Simulation summary

[DFT-r2SCAN] initially bare Ge(100), with buckled dimers (p(2×2)), then modified (added O: 0.8 per nm²), recoil ejection of GeO from the surface, kick along the outward normal to the group GeO as a whole with ligands that it shared with its neighbours, which has 2 Ge-Ge and 1 O-Ge bonds to the surface and whose Ge lies 0.07 Å below the highest atom, 1.28 nm² cell at 0 K: ⟨d(Ge-Ge)⟩ to the surface before the kick = 2.59 Å, length of the O-Ge bond anchoring it to the surface prior to recoil = 1.76 Å, r(Ge–O) within the group, before the kick = 1.86 Å, total QTAIM charge of the group prior to recoil = -0.53 e
[PBE0-D3(BJ) on r²SCAN+rVV10 geometries] low-density amorphous SiO2, reaction Si-O + HCl → Si-Cl + H-O of one molecule with one Si-O bond, one representative site, d(Si–O) = 1.62 Å, ∠Si–O–Si = 123°, attacked Si bound to 4 O, leaving O to 2 Si (remark: not checked against measurements; the glass is a bond-switching model): relative energy ΔE of the reactant complex (free gas + empty glass = 0) = -0.36 eV
[r²SCAN ΔSCF on r²SCAN+rVV10 geometries] bare Mo(110) slab, C atom (bonded to 3 H and Si) of intact adsorbed SiMeCl3, adsorption density 0.89 nm⁻² (remark: its lab check passed, but had no case like this; at best metastable, as a reacted form is lower): C 1s core-level binding energy relative to EF (calibrated against one experimental peak) = 285.03 eV
[r²SCAN+rVV10] BiSbTe3 [No. 10], Au_Bi, ordered alloy: shortest Au–Te separation, defect charge -2 = 2.65 Å, distance of the Au atom from the lattice site, charge -2 = 1.28 Å
[r²SCAN on HSE06 geometries] alpha-Al2O3 [No. 167], Ge_Al–Hf_Al center, charge +1, spin 1/2, about C3 symmetry, nucleus: O with 4 Al at 1.86 to 1.98 Å, 4.91 Å from the atom with the most spin, mean of 3 alike (remark: this charge is never the stable one; in a test radical the isotropic part was over 25% off the all-electron value): isotropic part of the ¹⁷O hyperfine tensor = -4.24 MHz, electron–nuclear dipolar coupling constant T for ¹⁷O (A∥ = A_iso + 2T) = -0.95 MHz
[r²SCAN ΔSCF] indium gallium oxide (amorphous, 1 In per 2 Ga), In atom (neighbours O at 2.05, 2.11, 2.17, 2.17 and 2.24 Å; nearest metal Ga at 3.13 Å), pristine, quenched model 6 (remark: not checked against measurements; a learned potential made the glass): ΔBE(In 3d) relative to the In mean in the defect-free film = 0.20 eV
[rev-vdW-DF2//r²SCAN+rVV10] 15.7 F per nm² adsorbed on Ir(111) bearing a (2×2) quarter-monolayer of O in fcc hollows, surface area of 1.02 nm² per cell (remark: a rebuilt layer, which a real surface needn't reach; r2SCAN+rVV10 missed its lab check on level shifts): work function Φ = 8.18 eV, work function shift with respect to the unmodified surface = 2.34 eV
[ωB97M-V/SMD//B3LYP-D4] the aqueous cleavage of the Si-O bond of Si(CH=CH2)(CH3)2-OSiH3 (a cluster model of a silylated oxide or low-k film) by water, 3 further explicit waters, in pure water, an alternative to the lowest path found, associative path (remark: this method missed its lab check): overall free-energy barrier ΔG‡ (25 °C, largest climb from the reactants or any earlier minimum) = 140.4 kJ/mol
[r²SCAN+rVV10] a single Hf adatom on TiN(111), with a full layer of NH in the places of the next N (remark: this method missed its lab check on metal adatoms; an idealized termination; one such structure, met by chance): Ead from the free atom, after surface incorporation or rearrangement = -7.585 eV
[r²SCAN+rVV10//rev-vdW-DF2] CH2CCH2* on Al/Cu-terminated η2-CuAl(001), Miller indices in the b < c < a setting (remark: the same calculation in rev-vdW-DF2 missed its lab check): Ead (negative = bound) = -2.46 eV, formation energy referenced to gas-phase CH4 and H2 = 2.74 eV
[DFT-PBEsol] ZrO2:(Ca,Nb) in the polar Pca2₁ phase, on 6.25% and 12.5% of cation sites respectively, zero pressure, single Zr26Nb4Ca2O64 SQS realization, lowest switching path found with all atoms free to move independently, 32 f.u. (remark: not checked against measurements): energy barrier for polarization reversal = 20.9 meV per formula unit
[TASK] O vacancy near the interface of SiO2 on Si3N4 (model 2), 5.4 Å from interface 1 in a-SiO2, coordinated by 2 Si (remark: one site in one model; a metastable level in HSE06; the carrier is trapped on other atoms nearby; its rebonding leaves an atom further out short of a bond; the same calculation in HSE06 missed its lab check): ε(+2/+1) − E_VBM, a-Si3N4 = 0.17 eV
[r²SCAN+rVV10 on rescaled PBEsol geometries] Ni [Fm-3m], (3 -1 1) surface, unreconstructed, vicinal to (100) (remark: not checked against measurements): vacuum work function = 4.61 eV
[rev-vdW-DF2] a single Ni adatom on monolayer MoS2 under 3% of biaxial tension (remark: the same calculation in r2SCAN+rVV10 missed its lab check on metal adatoms; the program warned about an electronic state): adsorption energy relative to the free atom (negative = bound) = -3.540 eV
[PBEsol ΔSCF on r²SCAN+rVV10 geometries] hydroxyl-terminated bixbyite Y2O3(111) with 3.1 bridging OH groups per square nanometer, C atom (in C2H5O; bonded to 2 H, O and C) of reacted EtOH (split into C2H5O (on Y) and H (on O)), adsorption density 0.52 nm⁻² (remark: not checked against measurements; other products may be lower): C 1s BE shift vs. the C bonded to C, O and 2 H in ethanol vapour = -2.14 eV
[DFT-r2SCAN] indium zinc oxide (amorphous, 1 In per 2 Zn), O atom (neighbours Zn at 1.97 Å (which has 4 O), Zn at 2.01 Å (4 O), In at 2.15 Å (6 O), Zn at 2.20 Å (4 O); 3.18 Å from the defect) at an O vacancy (charge 0; the missing O was bonded to 2 In and 2 Zn; nearest metals In at 1.7 Å, Zn at 2.1 Å, Zn at 2.4 Å, In at 2.6 Å and Zn at 3.2 Å) (remark: not checked against measurements; a learned potential made the glass; it may ionize in a larger cell; with the core hole its sign may differ): initial-state chemical shift of the O 1s binding energy from its mean in the defect-free film = 0.10 eV, defect-induced initial-state shift in the O 1s binding energy of the same atom = 0.22 eV
[DFT-r2SCAN] amorphous In-Ga-Zn oxide (In:Ga:Zn = 1:3:2), O atom (bonded to 1 In, 1 Ga and 1 Zn; 2.98 Å from the defect) at an O vacancy (charge +2; the missing O was bonded to 2 In and 1 Ga; nearest metals In at 2.2 Å, Ga at 2.8 Å, In at 3.0 Å, Zn at 3.2 Å and Ga at 3.3 Å) (remark: such values missed their lab check; a learned potential made the glass): ¹⁷O quadrupolar coupling constant C_Q = 5.56 MHz, electric field gradient asymmetry parameter = 0.09
[ωB97M-V//ωB97X-D3(BJ)] the gas-phase dissociation GeH3(NMe2)⁺ → GeH3 + NMe2⁺ (rearranged) (remark: not checked against measurements): dissociation energy at 0 K = 1.02 eV
[DFT-r2SCAN] amorphous indium gallium zinc oxide with an atomic ratio of In:Ga:Zn = 2:1:3, Zn atom (with a share of the trapped electrons; neighbours O at 2.02, 2.08 and 2.10 Å; nearest metal Zn at 2.43 Å; 1.63 Å from the defect) at an O vacancy (charge 0; the missing O was bonded to 1 In, 1 Ga and 2 Zn; nearest metals Zn at 1.6 Å, Zn at 1.6 Å, In at 2.0 Å, Ga at 2.3 Å and Zn at 3.3 Å) (remark: a learned potential made the glass): number of s electrons gained within the atom's sphere on introducing the defect = 0.09
[rev-vdW-DF2] O3 adsorbate on the Rh(111) slab with a pre-existing adlayer of 1.9 Cp rings/nm², in-plane cell area 1.57 nm² (remark: includes a transfer of charge that depends on the cell, and is probably overstated; an adsorbed state may be short-lived; only a state on top of the layer, and a chemisorbed one may have been missed; it may split as it lands): length of the longest O-O bond within the adsorbed species = 1.34 Å
[DD-RSH-CAM] Ga3AlP4 [P-43m], Ag on Ga's site, an ordered alloy: maximum stable charge state = 1 e, lowest stable net charge = -2 e
[DFT (LDA)] orthorhombic antipolar Hf0.75Zr0.25O2 (space group No. 61, Pbca) containing titanium on 3.12% of its cation sites, relaxed lattice parameters and positions (zero stress), one Hf23Zr8TiO64 SQS, no configurational averaging (remark: not checked against measurements): ΔE relative to the polar Pca2_1 phase = -17.2 meV per formula unit
[rev-vdW-DF2] reaction AlH3(N(CH3)3)* → AlH3* + N(CH3)3* on Al-terminated γ-TiAl(110) precovered with 7.3 Br per nm², in-plane cell area 1.37 nm² (remark: this method missed its lab check on clean surfaces' barriers; the surface itself rearranges; the layer rearranges into a lower form than its reference; an adsorbed state may be short-lived; it may split as it lands; the layer has a lower arrangement that the search missed; the barrier may be too high, as the path starts above the reactants' lowest state; the saddle has no imaginary mode on a rigid slab; counts from the reactant's rearranged layer; the top may be too high, as its layer is in a higher form than the reactant's; may include a further rebuilding of the surface): intrinsic activation energy of the surface step, from the adsorbed reactant = 1.07 eV
[DD-PBE0 on HSE06 geometries] hexagonal GaN, Ca_Ga–In_Ga center, charge +1, spin 1, about Cs symmetry, nucleus: N with 3 Ga at 1.96 to 1.99 Å and 1 Ca at 2.26 Å, with the most spin, mean of 2 alike: ¹⁴N isotropic hyperfine coupling constant = 11.9 MHz, dipolar hyperfine coupling T of ¹⁴N (A∥ = A_iso + 2T) = 16.4 MHz, ¹⁴N nuclear quadrupole coupling constant = 3.40 MHz, integrated spin magnetization in the atom's Voronoi volume = 0.692 electrons
[LAK ΔSCF on r²SCAN geometries] amorphous In-Ga-Zn oxide (In:Ga:Zn = 3:2:1), Ga atom (with a share of the trapped electrons; neighbours O at 1.85, 1.90 and 1.95 Å; nearest metal Ga at 2.44 Å; 1.77 Å from the defect) at an O vacancy (charge 0; the missing O was bonded to 2 In and 2 Ga; nearest metals Ga at 1.7 Å, Ga at 1.8 Å, In at 2.0 Å, In at 2.4 Å and In at 3.5 Å) (remark: not checked against measurements; a learned potential made the glass; includes a lasting rearrangement of the glass): ΔBE(Ga 2p) relative to the Ga mean in the defect-free film = -0.04 eV
[RPBE on rescaled r²SCAN geometries] Pt2Si [No. 139], freestanding (112) thin film (t = 0.61 nm), number of atomic layers N = 3 (remark: this method missed its lab check on elements' work functions): work function = 4.97 eV
[rev-vdW-DF2] SiCl4 adsorbed on Si-terminated PtSi(011) (axes b < a < c) precovered with 3.8 CH2CHCH2 per nm², in-plane cell area 1.58 nm²: d(Cl–Si) in the adsorbate = 2.04 Å
[TASK on r²SCAN geometries] rhombohedral (R3m) InGaZnO4 in which 4% of the Zn is replaced by W ([W] = 4.9×10²⁰ cm⁻³), layered host with Ga and Zn in separate planes, neutral periodic dopants, undoped r2SCAN lattice kept, Wyckoff site symmetry 3m, no SOC (remark: not checked against measurements): electron–dopant scattering potential (rms matrix element × cell volume) for states 0.50 Å⁻¹ apart and 0.80 eV from the band edge = 87 eV Å³
[PBE0-D3(BJ)/SMD//B3LYP-D4] aqueous scission of the Si-C bond in Si(OH)F2-CH2SiH3, modelling SiC or SiCO, by a pair of HF molecules, with 3 extra water molecules treated explicitly, 1 mol L⁻¹ preassembled etchant, via an associative pathway (remark: this method missed its lab check): product-complex free energy at 25 °C, referenced to the free reactants = -76.6 kJ/mol
[rev-vdW-DF2] clean tetragonal W2N(001) with the β-Mo2N structure, ordered monolayer of the carboxylic acid C5H10O2 (R-COOH → RCOO* + ½ H2, R = butyl) (remark: not checked against measurements; the uncoated surface has a lower, rebuilt form; a small difference, which magnifies errors): reaction energy per additional molecule as coverage goes from 3.64 to 5.46 nm⁻² (negative if favourable) = -3.1 eV
[TASK on r²SCAN+rVV10 geometries] short-circuited Mo(110)/wurtzite Al0.67Sc0.33N(0001)/Mo(110) capacitor, 8 cation planes thick, ordered alloy with zigzag chains of the rarer cation, at -2% biaxial strain, bcc Mo strained to fit the film, abrupt single-domain model (remark: the same calculation in HSE06 missed its lab check; the electrode is strained by up to 6.3%): electron Schottky barrier height with polarization pointing away from the interface = 1.45 eV, electron barrier height for polarization directed toward the interface = 2.14 eV, hole injection barrier at the electrode from which the polarization points away = 2.82 eV, hole barrier height for polarization directed toward the interface = 2.13 eV
[HSE06 on r²SCAN geometries] SiC [No. 186], substitutional Cl on the C site at the Si core of the vacancy Frank partial, 4H polytype, b = 1/4[0001], line direction ⟨11-20⟩, fault plane (0001), lowest-energy core found, one defect every 12.3 Å along the line (remark: not checked against measurements; an electronic state is unsure): ground-state charge of the core-segregated defect with EF at the middle of the band gap = 1 e, ground-state charge of the defect in bulk material away from the dislocation, EF at the middle of the band gap = 3 e, (+3/+1) transition level above the bulk valence band maximum for the defect at the dislocation core = 1.03 eV, ε(+3/+2) − E_VBM in the bulk = 1.85 eV, ε(+2/+1) − E_VBM in the bulk = 2.23 eV, ε(+1/0) − E_VBM in the bulk = 2.52 eV